Simulation summary

HSE06 predicts that CuLiP2O6 (No. 15) has a theoretical electronic band gap of 3.91 eV.

HSE06 gives SrPtTe (P213) a theoretical electronic band gap of 0.43 eV.

HSE06 predicts that Ga2Be3Si6O18 (No. 5) has a theoretical electronic band gap of 6.63 eV.

HSE06 gives W4B7N7S8 (No. 174) a theoretical electronic band gap of 1.49 eV.

r2SCAN gives KTaO2 (P63/mmc) a theoretical electronic band gap of 1.53 eV.

HSE06 gives TaCuKRbSe4 (No. 22) a theoretical electronic band gap of 2.87 eV.

HSE06 predicts that Tc2Ta5Y15Ce2O42 (No. 1) has a theoretical electronic band gap of 0.00 eV.

HSE06 predicts that ReAuN2 (No. 187) has a theoretical electronic band gap of 0.00 eV.

HSE06 gives Ca3Cd2O5 (C2/m) a theoretical electronic band gap of 3.16 eV.

G0W0 with spin-orbit coupling gives InZn2AsTe2 (No. 156) a theoretical electronic band gap of 1.19 eV.

r2SCAN predicts that InBaF5 (No. 14) has a theoretical electronic band gap of 5.84 eV.

r2SCAN predicts that Hf5As4 (No. 164) has a theoretical electronic band gap of 0.00 eV.

HSE06 gives RuPdF6 (No. 148) a theoretical electronic band gap of 2.31 eV.

In experiments on GaTlTe2 (I4/mcm), the band gap is 1.2 eV (indirect). r²SCAN+rVV10 gives GaTlTe2 (No. 122) a theoretical electronic band gap of 1.44 eV.

HSE06 with spin-orbit coupling gives Pb2BaNa2TeSe3 (No. 160) a theoretical electronic band gap of 1.17 eV.

HSE06 predicts that Cu2NaRbO4 (No. 62) has a theoretical electronic band gap of 2.77 eV.